Computed values

According to PBEsol+D3(BJ), BeZn3SeTe3 (space group #8) has a hole effective mass (harmonic mean over directions) of 0.279 m0. According to r²SCAN+D3(BJ)-ATM, a molybdenum dopant on a niobium site in LiSc2NbO6 (space group #146) (1 in 4) (remark: doubtful: differences from other cells or methods may come from unequal k-meshes, smearings or other settings) has a maximum local spin moment of 0.525 μB. According to DFT-PBEsol, the Sc5SiTe4 (100) surface (space group #87) (13.6 Å film) has a density of states within about 0.2 eV of the Fermi energy of 0.651 states/eV per atom. At the DFT-PBEsol level, TaMo2CN2 (space group #187) shows an elastic modulus C33 of 858.9 GPa, an elastic modulus C44 of 222.1 GPa, a Poisson's ratio (Voigt–Reuss–Hill average) of 0.229, a longitudinal acoustic velocity (polycrystalline average) of 7.912 km/s, a speed of sound (shear waves, polycrystal) of 4.689 km/s and a ΘD (elastic) of 712.5 K. According to r²SCAN+D3(BJ)-ATM+SOC, the Na2ThF6 (11-20) surface (space group #162) (8.4 Å film) has a computed band-gap energy of 6.0 eV. At the r²SCAN+rVV10 level, Ag substituting for Mg in MgYPd (space group P-62m) (1 in 9) shows a density of states within about 0.4 eV of the Fermi energy of 0.692 states/eV per atom. According to hybrid DFT (HSE06), the Co2Pt2Cu3 (100) surface (space group #12) (10.2 Å film) (remark: doubtful: it includes the strain energy of another functional's geometry) has an E_surf of 1.9 J/m2. At the DFT (r2SCAN) level, Pt2In3 (space group #164) shows a density of states within about 0.4 eV of the Fermi energy of 0.218 states/eV per atom. According to PET-OMat-S (machine-learned potential), Sr4Cu4Bi3Sb (space group #44) has a ΔHf of -0.5 eV atom⁻¹. At the HISS level, the WVO4 (001) surface (space group #113) (11.1 Å film) shows a net magnetization of 0.3 μB per atom. According to hybrid DFT (HSE06), Cs3TaO4 (space group I-42m) has a V/N of 28 Å³/atom. According to r²SCAN-L, a phosphorus dopant on a carbon site (next to 3 Hf and 3 Ti) in TiHf2C2N (space group #156) (1 in 8) has a density of states within about 0.4 eV of the Fermi energy of 0.286 states/eV per atom. According to DFT-PBEsol, Nb2MnFe2Al (space group #63) has a density of states within about 0.4 eV of the Fermi energy of 0.922 states/eV per atom, a near-EF spin polarization of 26.23 %, a Hill shear modulus of 106.9 GPa, a VRH-averaged elastic modulus E of 274.5 GPa, a maximum phonon frequency at Γ (simulation cell) of 451.1 cm⁻¹ and a maximum local spin moment of 1.460 μB. At the hybrid DFT (HSE06) level, Y2OsNiSi3Ge (space group #6) shows a computed band-gap energy of 0.0 eV. At the DFT (LDA) level, a (110)-oriented slab of AuAg6Zn2 (about 11 Å thick (on the ordered crystal's own axes), with Cu for the outermost Ag) (remark: doubtful: the cells may differ in a second way, such as a distortion that only some of them made, so their differences needn't come from the stated change) shows a work function Φ of 4.9 eV. At the DFT (LDA) level, a neutral vacancy on the zirconium sublattice in Zr2S (space group #194) (24-atom cell) shows a density of states within about 0.4 eV of the Fermi energy of 0.749 states/eV per atom. At the DFT (r2SCAN) level, La6Pd9Au3Si2Sb10 (space group #1) (middle pair) shows a closest separation of the Si atom pair of 4.253 Å. According to BLYP, a neutral Bi vacancy (site 1 of 3) in RhAu2Bi4 (space group C2/m) (28-atom cell) has a density of states within about 0.4 eV of the Fermi energy of 0.536 states/eV per atom. At the hybrid DFT (HSE06) level, the AgCu2AuSn2 (010) surface (space group #63) (18.9 Å film) (remark: doubtful: it includes the strain energy of another functional's geometry) shows an E_surf of 0.6 J/m2. According to hybrid DFT (HSE06), Y6NiSi2 (space group #189) has a computed band-gap energy of 0.0 eV. According to DFT (r2SCAN), Sc4Sb3S (space group #65) has a ΘD (elastic) of 349.7 K. According to DFT (LDA), a neutral Ti vacancy (next to 1 C and 5 N) in Ti5VC3N3 (space group Pm) (24-atom cell) has a density of states within about 0.4 eV of the Fermi energy of 0.302 states/eV per atom. According to DFT (r2SCAN), Sr5CaZn6 (space group #65) has a ΔHf of -0.2 eV atom⁻¹. According to PET-OMat-S (machine-learned potential), Au8Sn (space group #139) has an elastic modulus C44 of 4.76 GPa, a Poisson's ratio (Voigt–Reuss–Hill average) of 0.474, a longitudinal acoustic velocity (polycrystalline average) of 2.720 km/s, a speed of sound (shear waves, polycrystal) of 0.608 km/s and a ΘD (elastic) of 78.06 K.